Crystal; Space group; System; Method; Remark; Total magnetic moment per atom [μB/atom]
SnMn3; -; film, in (0001) orientation,, around 8 angstroms thick, outermost manganese swapped out for nickel; DFT (PBE); -; 1.18
nickel; -; (110) surface plane, t_film = 6.1 Å; DFT (PBE); -; 0.69
trigonal CoRu; P-3m1; (10-10) surface plane, t_film = 9.2 Å; DFT (PBE); -; 0.82
CrI3; -; sheet; DFT (PBEsol); -; 0.75
hcp cobalt; -; (0001) surface plane, t_film = 17.8 Å; WC; -; 1.59
MnNiAl2; P4/mmm; (110) surface, 5.9 Å film; DFT-LDA; -; 0.57
trigonal MnCdTe2; P3m1; -; DFT (PBEsol); not the ground state; 1.25
L10 PdNi; -; -; DFT (PBE); -; 0.54
orthorhombic Pt3Ni2Y; Cmmm; -; DFT (PBE); -; 0.00
hexagonal Ni3Co; P63/mmc; (0001) surface plane, t_film = 8.0 Å; WC; -; 0.94
tetragonal Al2CoPtRu2; P4mm; -; DFT (PBEsol); -; 0.38
monoclinic Cr2NaS4; P2/m; (110) surface plane, t_film = 14.9 Å; DFT (PBE); -; 0.71
H4FeMnO4; P2/m; -; rVV10; not the ground state; 0.90
cubic PtMnSb; F-43m; (110) surface plane, t_film = 4.4 Å; r2SCAN meta-GGA; -; 1.43
WCo3; Pmmm; -; DFT (PBEsol); -; 0.53
tetragonal AlPtCo2; I4/mmm; (100) surface plane, t_film = 9.1 Å; DFT-LDA; -; 0.69
monoclinic Co4SiGe; P21/m; (010) surface plane, t_film = 3.7 Å; DFT (PBEsol); doubtful; 0.81
Ba4Sn2TiRuO12; I4/mmm; -; r2SCAN meta-GGA; -; 0.10
CoRh; -; film, in (001) orientation,, film thickness ca. 8 Å, Miller–Bravais indices {10-11} in the underlying hexagonal lattice; r2SCAN meta-GGA; -; 1.42
NbTiO4; -; film, in (100) orientation,, ~10 Å thick ({110} of the parent tetragonal lattice), outermost O replaced by S; DFT (PBEsol); -; 0.07
FeCo2; P-3m1; (0001) surface, 12.1 Å film; DFT (PBEsol); -; 1.93
tetragonal iron(II) oxide; P42/mmc; -; DFT (PBE); not the ground state; 1.05
Heusler SnFeRu2; -; (110) surface plane, t_film = 4.3 Å; DFT (PBEsol); -; 0.68
trigonal Co2Rh; P-3m1; (11-20) surface plane, t_film = 5.2 Å; DFT (PBE); -; 1.55